First-principles data

Formula & Symmetry & Method & Formation enthalpy [eV/atom] \\
\hline
BaMgTe2 & I-42d & r2SCAN+rVV10 & -1.46 \\
Ca5As3 & P63/mcm & r2SCAN+rVV10 & -1.32 \\
Ag2ZnSnTe2S2 & Fmm2 & r2SCAN+rVV10 & -0.30 \\
LiC4 & R-3m & r2SCAN+rVV10 & 0.08 \\
GeAs$_2$O$_7$ & R-3c, no. 167 & r2SCAN+rVV10 & -1.44 \\
SnPdU & F-43m, no. 216 & r²SCAN & -0.52 \\
HfAlAcCaO$_6$ & P2$_1$, no. 4 & r²SCAN & -3.60 \\
Sr$_3$As$_2$S$_6$ & R3c, no. 161 & optB86b-vdW & -1.33 \\
Mg$_8$Bi$_2$O$_{11}$ & P-1, no. 2 & HSE & -2.36 \\
Ba1 Eu1 O5 W1 & Pnma, #62 & r²SCAN & -2.94 \\
rhombohedral perovskite CsGeCl$_3$ & - & r2SCAN+rVV10 & -1.60 \\
Ta$_7$Se$_2$S & Cm, no. 8 & r2SCAN+rVV10 & -0.50 \\
NaLi5MgTe4 & P21/m & optB86b-vdW & -1.02 \\
La4CuGaAs2F2 & P-6m2 & r²SCAN & -2.07 \\
Rh$_3$ScGe$_2$ & Imma, no. 74 & DFT-LDA & -0.73 \\
BOBr & Pnma & rev-vdW-DF2 & -1.55 \\